First-principles data

Q: What does r2SCAN ΔSCF give for a Ga atom (neighbours O at 1.85, 1.85 and 1.87 Å; H at 1.59 Å; nearest metal Ga at 3.03 Å; 1.59 Å from the defect) at an O vacancy holding two H (charge 0; as two H on metals; the missing O was bonded to 1 In and 2 Ga; nearest metals Ga at 2.0 Å, Ga at 2.0 Å, In at 2.4 Å, Zn at 2.9 Å and Zn at 3.0 Å) in InGaZnO<sub>4</sub> in the amorphous phase (remark: not checked against measurements; a learned potential made the glass)?
A: The ΔE<sub>B</sub>(Ga 2p) with respect to the pristine-film Ga average is 0.15 eV.